Calculated properties

Task: estimate the HSE06+D3 result for a freestanding sheet of Te$_{2}$As$_{2}$S [R$\bar{3}$m, no. 166] (1L).
Answer: EA 3.77 eV

Task: estimate the WC result for CdBaAsF(1 0 0) surface [P4/nmm, no. 129] (8.8 Å thick film).
Answer: EA 2.23 eV

Q: What does HISS give for TaCa$_{3}$N$_{3}$(0 0 1) surface [Cmcm, no. 63] (5.1 Å thick film)?
A: The EA is 1.78 eV.

Task: estimate the DFT-LDA result for ZnSb$_{2}$(1 0 0) surface [P4$_{3}$2$_{1}$2, no. 96] (8.9 Å thick film).
Answer: EA 4.18 eV